crystal, symmetry, system, method, remark, result
HfO2, Pca21, "Ti on Hf's site next to interstitial H, charge 0, C1 symmetry", PBEsol at r2SCAN's lattice, -, H–O bond length at the defect 0.988 Å; H...O separation between the hydrogen of the defect and the closest acceptor it points towards 2.049 Å
romarchite (SnO), -, "interstitial H atom, net charge +1, C1 with pseudo-Cs symmetry", PBEsol at r2SCAN's lattice, the structure may be metastable in r2SCAN, H–O bond length at the defect 1.002 Å